Lu-doped wurtzite Al₀.₈₃Sc₀.₁₇N with Lu on 16.7% of cation sites, stress-free, one quasi-random Al32Sc8Lu8N48 cell | GGA-PBEsol | clamped static relative permittivity perpendicular to the c axis: 9.98 | ε∥(0) for E ∥ c at fixed strain: 13.23
wurtzite AlN doped with Ca on 18.8% of cation sites and charge-compensated by vacancies on 6.25% of the N sites, stress-free, one quasi-random Al39Ca9N45 cell | GGA-PBEsol | clamped static relative permittivity perpendicular to the c axis: 10.00 | ε∥(0) for E ∥ c at fixed strain: 15.11
zirconium-doped wurtzite AlN (6.25% of the cation sites) with 2.08% compensating cation vacancies, (0001) film at +3% biaxial strain, one quasi-random Al44Zr3N48 cell | LDA (remark: not checked against measurements) | clamped static relative permittivity perpendicular to the c axis: 9.21 | ε∥(0) for E ∥ c at fixed strain: 13.37
wurtzite ZnO with 4.17% Na and 4.17% Y on the cation sublattice, stress-free, one quasi-random Zn44Na2Y2O48 cell | LDA (remark: not checked against measurements) | clamped static relative permittivity perpendicular to the c axis: 9.16 | ε∥(0) for E ∥ c at fixed strain: 10.54
B-doped wurtzite Ga₀.₇₅Sc₀.₂₅N with B on 16.7% of cation sites, stress-free, one quasi-random Ga28Sc12B8N48 cell | r2SCAN+rVV10 (remark: not checked against measurements) | clamped static relative permittivity perpendicular to the c axis: 11.57 | ε∥(0) for E ∥ c at fixed strain: 14.55
germanium-doped wurtzite Al₀.₆₇Sc₀.₃₃N (6.25% of the cation sites) with 2.08% compensating cation vacancies, stress-free, one quasi-random Al28Sc16Ge3N48 cell | HSE | clamped static relative permittivity perpendicular to the c axis: 9.46 | ε∥(0) for E ∥ c at fixed strain: 13.16
wurtzite GaN with 8.33% Zn and 8.33% Si on the cation sublattice, (0001) film at -2% biaxial strain, one quasi-random Ga40Zn4Si4N48 cell | r²SCAN (remark: not checked against measurements) | clamped static relative permittivity perpendicular to the c axis: 9.30 | ε∥(0) for E ∥ c at fixed strain: 10.76
wurtzite AlN with Zn on 16.7% of the cation sites and Si on 16.7% of the cation sites, (0001) film at +1% biaxial strain, one quasi-random Al32Zn8Si8N48 cell | r²SCAN (remark: not checked against measurements) | clamped static relative permittivity perpendicular to the c axis: 8.81 | ε∥(0) for E ∥ c at fixed strain: 9.88
Mg-doped wurtzite ZnO with Mg on 33.3% of cation sites, (0001) film at +3% biaxial strain, one quasi-random Zn32Mg16O48 cell | r2SCAN+rVV10 (remark: not checked against measurements) | clamped static relative permittivity perpendicular to the c axis: 7.66 | ε∥(0) for E ∥ c at fixed strain: 9.59
wurtzite ZnO with Cd on 4.17% of the cation sites, stress-free, one quasi-random Zn46Cd2O48 cell | LDA (remark: not checked against measurements) | clamped static relative permittivity perpendicular to the c axis: 9.64 | ε∥(0) for E ∥ c at fixed strain: 10.36
wurtzite AlN with 12.5% Ca and 12.5% Sn on the cation sublattice, stress-free, one quasi-random Al36Ca6Sn6N48 cell | HSE | clamped static relative permittivity perpendicular to the c axis: 8.92 | ε∥(0) for E ∥ c at fixed strain: 10.36
wurtzite AlN with 16.7% Ca and 16.7% Hf on the cation sublattice, (0001) film at +3% biaxial strain, one quasi-random Al32Ca8Hf8N48 cell | r²SCAN (remark: not checked against measurements) | clamped static relative permittivity perpendicular to the c axis: 10.33 | ε∥(0) for E ∥ c at fixed strain: 13.50
wurtzite Al0.75Sc0.25N with Y on 8.33% of the cation sites, (0001) film at -1% biaxial strain, one quasi-random Al32Sc12Y4N48 cell | r²SCAN (remark: not checked against measurements) | clamped static relative permittivity perpendicular to the c axis: 9.64 | ε∥(0) for E ∥ c at fixed strain: 12.71
wurtzite AlN with La on 16.7% of the cation sites, (0001) film at -3% biaxial strain, one quasi-random Al40La8N48 cell | r²SCAN (remark: not checked against measurements) | clamped static relative permittivity perpendicular to the c axis: 10.88 | ε∥(0) for E ∥ c at fixed strain: 13.09
wurtzite AlN with Mg on 25% of the cation sites and Ge on 25% of the cation sites, stress-free, one quasi-random Al24Mg12Ge12N48 cell | LDA | clamped static relative permittivity perpendicular to the c axis: 8.86 | ε∥(0) for E ∥ c at fixed strain: 10.05
Gd-doped wurtzite GaN with Gd on 4.17% of cation sites, stress-free, one quasi-random Ga46Gd2N48 cell | r2SCAN+rVV10 (remark: not checked against measurements) | clamped static relative permittivity perpendicular to the c axis: 9.89 | ε∥(0) for E ∥ c at fixed strain: 10.99